Simulation summary

DFT (r2SCAN) gives Mo3Ir (space group Pm-3n) (+2% uniaxial strain along [111], other dimensions held) an average nearest-neighbor distance of 2.571 angstrom, a shortest Ir–neighbor distance in the first coordination shell of 2.784 angstrom and a maximum distance from Ir to its first-shell neighbors of 2.807 angstrom.

DFT (r2SCAN) predicts that ordered HgS0.8Se0.2 (space group I4/mmm) (using the Pb5S4Se cell parameters) has an average nearest-neighbor distance of 2.677 angstrom and an average distance from the Hg site to its 6 nearest neighbors of 3.010 angstrom.

DFT (r2SCAN) predicts that SrAg2Al (space group R3m) (on the lattice of SrAg2Zn) has an average nearest-neighbor distance of 2.805 angstrom and an average distance from the Al site to its 10 nearest neighbors of 2.987 angstrom.

DFT-PBEsol predicts that AgAuO2 (space group Pmmm) (on the lattice of AgCuO2) has an average nearest-neighbor distance of 2.001 angstrom and an average distance from the Au site to its 4 nearest neighbors of 1.964 angstrom.

DFT (r2SCAN) predicts that ScRuNiGa (space group F-43m) (using the ScRuNiAl cell parameters) has an average nearest-neighbor distance of 2.637 angstrom and an average distance from the Ga site to its 8 nearest neighbors of 2.637 angstrom.

DFT (r2SCAN) gives ordered BeCdZn0.5Hg0.5S3 (space group Cm) (shear strain of +1.5% between the [100] and [010] directions) an average nearest-neighbor distance of 2.279 angstrom, a shortest Cd–neighbor distance in the first coordination shell of 2.475 angstrom and a maximum distance from Cd to its first-shell neighbors of 2.535 angstrom.

DFT (r2SCAN) predicts that MgCd2S3 (space group P3m1) ((0001) plane strained biaxially by -3%, remaining dimensions unchanged) has an average nearest-neighbor distance of 2.454 angstrom, a shortest S–neighbor distance in the first coordination shell of 2.406 angstrom and a maximum distance from S to its first-shell neighbors of 2.501 angstrom.

DFT (r2SCAN) gives Al5BN6 (space group P31m) (under uniaxial strain of +3% in the [0001] direction, other dimensions fixed) an average nearest-neighbor distance of 1.781 angstrom, a shortest B–neighbor distance in the first coordination shell of 1.651 angstrom and a maximum distance from B to its first-shell neighbors of 1.653 angstrom.

DFT (r2SCAN) predicts that IrAgCuAl (space group F-43m) (using the IrPdCuAl cell parameters) has an average nearest-neighbor distance of 2.587 angstrom and an average distance from the Ag site to its 8 nearest neighbors of 2.587 angstrom.

DFT (r2SCAN) predicts that W4NiGaC2 (space group P-6m2) (using the V4NiGaC2 cell parameters) has an average nearest-neighbor distance of 2.178 angstrom and an average distance from the W site to its 3 nearest neighbors of 2.056 angstrom.

DFT (r2SCAN) predicts that LaNi2P2 (space group I4/mmm) (on the lattice of ZrNi2P2) has an average nearest-neighbor distance of 2.325 angstrom and an average distance from the La site to its 16 nearest neighbors of 2.934 angstrom.

DFT (r2SCAN) gives ordered Ir3Si0.5Ge0.5 (space group I-42m) (under uniaxial strain of +2.25% in the [001] direction, other dimensions fixed) an average nearest-neighbor distance of 2.504 angstrom, a shortest Si–neighbor distance in the first coordination shell of 2.452 angstrom and a maximum distance from Si to its first-shell neighbors of 2.632 angstrom.

rev-vdW-DF2 predicts that SnZnSe2 (space group R3m) (using the SnZnS2 cell parameters) has an average nearest-neighbor distance of 2.515 angstrom and an average distance from the Se site to its 3 nearest neighbors of 2.515 angstrom.

DFT (r2SCAN) gives tetragonal lead titanate (space group P4mm) (shear strain of +0.75% between the [001] and [100] directions) an average nearest-neighbor distance of 1.980 angstrom, a shortest Pb–neighbor distance in the first coordination shell of 2.472 angstrom and a maximum distance from Pb to its first-shell neighbors of 2.826 angstrom.

r²SCAN+D3(BJ) predicts that MgBiSbF12 (space group P1) ((001) plane strained biaxially by +3%, remaining dimensions unchanged) has an average nearest-neighbor distance of 1.942 angstrom, a shortest F–neighbor distance in the first coordination shell of 1.853 angstrom and a maximum distance from F to its first-shell neighbors of 2.071 angstrom.

hybrid DFT (HSE06) gives MgGa4As4Se (space group R3m) (using the MgAl4As4Se cell parameters) an average nearest-neighbor distance of 2.469 angstrom and an average distance from the Ga site to its 4 nearest neighbors of 2.465 angstrom.

DFT (r2SCAN) gives ordered Ca0.2Ba0.8Se0.6S0.4 (space group Cm) (using the CaPb4Se3S2 cell parameters) an average nearest-neighbor distance of 2.892 angstrom and an average distance from the Ba site to its 6 nearest neighbors of 3.067 angstrom.

DFT (r2SCAN) predicts that cubic BAs (space group F-43m) (+3.38% shear strain between [110] and [001]) has an average nearest-neighbor distance of 2.051 angstrom, a shortest As–neighbor distance in the first coordination shell of 2.051 angstrom and a maximum distance from As to its first-shell neighbors of 2.096 angstrom.

DFT (r2SCAN) gives MgTiGa2 (space group P4/mmm) (under uniaxial strain of +1.6% in the [001] direction, other dimensions fixed) an average nearest-neighbor distance of 2.840 angstrom, a shortest Ti–neighbor distance in the first coordination shell of 2.840 angstrom and a maximum distance from Ti to its first-shell neighbors of 2.883 angstrom.

DFT (r2SCAN) predicts that LiIrTe2 (space group P-3m1) (+4.5% shear strain between [11-20] and [1-100]) has an average nearest-neighbor distance of 2.736 angstrom, a shortest Li–neighbor distance in the first coordination shell of 2.913 angstrom and a maximum distance from Li to its first-shell neighbors of 3.018 angstrom.

DFT (r2SCAN) predicts that Rb2WO2F4 (space group C2/m) (on the lattice of K2WO2F4) has an average nearest-neighbor distance of 2.086 angstrom and an average distance from the Rb site to its 12 nearest neighbors of 2.938 angstrom.

DFT (r2SCAN) predicts that V3B4 (space group Immm) (under uniaxial strain of +2% in the [100] direction, other dimensions fixed) has an average nearest-neighbor distance of 1.961 angstrom, a shortest V–neighbor distance in the first coordination shell of 2.203 angstrom and a maximum distance from V to its first-shell neighbors of 2.347 angstrom.

DFT (r2SCAN) gives YAg2Al (space group P63/mmc) (using the YPd2Al cell parameters) an average nearest-neighbor distance of 2.700 angstrom and an average distance from the Ag site to its 11 nearest neighbors of 2.871 angstrom.

DFT (r2SCAN) predicts that Al3GaO4 (space group P1) (+2.4% uniaxial strain along [001], other dimensions held) has an average nearest-neighbor distance of 1.816 angstrom, a shortest Ga–neighbor distance in the first coordination shell of 1.950 angstrom and a maximum distance from Ga to its first-shell neighbors of 1.958 angstrom.